First-principles data

GGA-PBE predicts that a 2D sheet of FeOCl (remark: not the ground state) has a N(E) within ~0.2 eV of EF of 0.589 states/eV per atom, an electron spin polarization in an energy window around EF of -5.66 % and a highest spin magnetic moment among all atomic sites of 3.921 Bohr magnetons. GGA-PBE predicts that PdAuAl4 in R-3m (at 7.5 GPa) has a volume change of -5.913 %.